WSiTe (space group P4/nmm) was studied in r2SCAN+D4, where its total magnetic moment per atom equals 0.00 Bohr magnetons per atom.
La$_3$Si$_6$N$_{11}$ (space group P4bm, tetragonal) was studied in r2SCAN meta-GGA, where its mean linear thermal expansion coefficient at 300 K within the full quasi-harmonic approximation (r2SCAN) equals 3.2 ×10⁻⁶ K⁻¹ and its absolute ratio of negative- to positive-Grüneisen mode contributions to thermal expansion at 300 K, calculated with r²SCAN equals 3 %.
Within r2SCAN+rVV10, InSb$_3$Te$_6$ (space group P2$_1$/m, monoclinic) is found to have a V/N of 34.1 A^3/atom.
SnGe5Si4 (space group P1) was studied in HSE06 hybrid DFT, where its calculated direct band gap equals 1.69 eV, its density equals 4.36 g/cc and its energy above the lowest-energy combination of other phases equals 34 meV per atom.
Within AMSET (on HSE06's bands), wurtzite GaAs (wavelength: 850, thickness: 600, diameter: 5, bias: 1.2, gap: HSE06, bands: hse06) is found to have a photodiode electron mobility μ$_n$ of 4930.3 cm²/(V s) and a μ$_p$ in the photodiode of 415.5 cm²/(V s).
ScGa$_2$ (space group Imma, orthorhombic) was studied in r2SCAN meta-GGA, where its ρ$_{el}$-ph (T = 300 K, lowest-resistivity direction) equals 21.07 micro-ohm cm, its resistivity anisotropy ρ$_{max}$/ρ$_{min}$ equals 1.45, its electrical resistivity due to phonon scattering at 77 K, calculated with Ziman's formula and the r2SCAN functional equals 3.89 micro-ohm cm, its phonon-limited temperature coefficient of resistivity α (r2SCAN, 300 K) equals 0.365 % per K, its Drude mean free time of electrons at 300 K from the r2SCAN functional equals 9.8 fs and its ħω_p (r²SCAN) equals 4.36 eV.
Li3AuZnAlAs3 (space group C2221) (wavelength: 780, thickness: 2500, diameter: 30, bias: 5, gap: HSE06, bands: semilocal) was studied in a photodiode's simulation (drift-diffusion, with HSE06's gap and AMSET on r2SCAN's bands), where its photodiode cut-off frequency equals 18.59 GHz, its QE at 780 nm equals 100 %, its bandwidth-efficiency product equals 18.59 GHz and its saturation current density J$_{sat}$ equals 2302.3 A/cm².
Within derived from AMSET without the carriers' screening of phonons (r2SCAN's bands fitted to HSE06's, with spin-orbit coupling), and from the phonons' Boltzmann equation (r2SCAN), AgGaO$_2$ (space group Pna2$_1$, orthorhombic) is found to have an n-type zT_max at 900 K with κ$_{lat}$ extrapolated from 300 K of 0.43.
GaF$_3$ (space group R-3c, rhombohedral) was studied in HSE06 hybrid DFT, where its calculated direct band gap equals 7.77 eV. Experimentally, it has a band gap of 9.8 eV.
CsAgCuNbTe$_4$ (space group Ama2, orthorhombic) was studied in r2SCAN meta-GGA, where its density equals 5.36 g/cc, its energy above the lowest-energy combination of other phases equals -4 meV per atom and its cohesive energy (E$_{coh}$) equals 3.48 eV/atom.
Within r2SCAN+rVV10, LiMgTaO$_3$ (space group Imm2, orthorhombic) is found to have a difference in reflectivity between polarization directions at a wavelength of 633 nm of 78 points.
NaCaBrCl$_4$ (space group Pnma, orthorhombic) was studied in HSEsol, where its calculated band gap equals 3.70 eV.
Within r2SCAN meta-GGA, IrSi3As3 (space group Cmc21) is found to have a total magnetic moment per atom of 0.00 Bohr magnetons per atom.
Within r2SCAN+rVV10, W$_4$Se$_5$S$_3$ (space group R3m, rhombohedral) is found to have a formation energy from the elements of -0.72 eV/atom.
BeGa$_2$O$_4$ (space group I-4, tetragonal) was studied in r2SCAN meta-GGA, where its G-modulus equals 58 GPa and its Young's modulus of elasticity equals 151 GPa.
γ-Ca$_2$GeO$_4$ was studied in r2SCAN meta-GGA, where its lattice thermal conductivity along the most conductive direction at 300 K (BTE, r2SCAN) equals 8.07 W m-1 K-1.
Within r2SCAN, Reuss's bound at 300 K, WRu$_3$ (space group P6$_3$/mmc, hexagonal) is found to have a Reuss bulk modulus K$_R$ at 300 K (r2SCAN) of 322.6 GPa.
Within DD-RSH-CAM with spin-orbit coupling, PtHfO4 (space group Cmmm) is found to have a calculated band gap of 3.06 eV.
Within r2SCAN+U, HgNpO$_4$ (space group Immm, orthorhombic) is found to have a total magnetic moment per atom of 0.00 Bohr magnetons per atom.
Within HSE06 with independent particles, Pb$_5$Cu$_2$Se$_6$ (space group Cm, monoclinic) is found to have an electronic dielectric constant ε$_∞$ (HSE06, IPA) of 12.93 and an α$_{HSE06}$(248 nm) of 116.62 per μm.
Within r2SCAN meta-GGA, TcOsGa$_2$AlGe (space group C2, monoclinic) is found to have a calculated band gap of 0.94 eV.
Zn2SiO4 (space group Pc) was studied in r2SCAN meta-GGA, where its formation energy from the elements equals -2.21 eV/atom. Experimentally, Zn2SiO4 (willemite, R-3) has a formation enthalpy of -379.8 kcal/mol (298 K).
BeThO$_3$(110) surface (space group Pm-3m, cubic) was studied in r2SCAN meta-GGA, where its surface energy γ equals 0.75 J/m².
PtAu$_4$H (space group P-3m1, trigonal) was studied in r2SCAN+D4, where its formation energy from the elements equals 0.02 eV/atom.